Simulation summary

When the (1 1 0) surface plane of orthorhombic tridymite (SiO$_2$) (C222$_1$) (t$_{film}$ = 8.8 Å) is calculated with PBE, the electron affinity χ is 4.46 eV. Experiment gives SiO2 (phase not stated) an electron affinity of 0.9 eV.
We ran HSE06@PBE on an isolated sheet of PbI$_2$ (P6$_3$mc) (number of layers: 3) and found that its electron affinity χ is 3.63 eV.
We ran HSE06@PBE on the (100) surface of YTaO4 (P21) (15.3 Å film) and found that its electron affinity χ is 3.20 eV.
We ran r2SCAN on an isolated sheet of MoSeTe (R3m) (number of layers: 3) (remark: doubtful) and found that its electron affinity χ is 3.42 eV.
We ran vdW-DF-cx on the (100) surface of O'3-NaNiO2 (C2/m) (5.0 Å film) and found that its electron affinity χ is 6.09 eV.
When TaSiC$_2$(11$\bar{2}$0) (P3m1) (t$_{film}$ = 8.0 Å) is calculated with PBEsol, the electron affinity χ is 4.19 eV.
When InGa$_2$As$_3$(1 0 0) (Imm2) (t$_{film}$ = 4.1 Å) is calculated with LDA, the electron affinity χ is 3.88 eV.
We ran HSE06@PBE on MgTa$_2$O$_6$(0 0 1) (P4$_2$/mnm) (t$_{film}$ = 9.2 Å) and found that its electron affinity χ is 4.28 eV.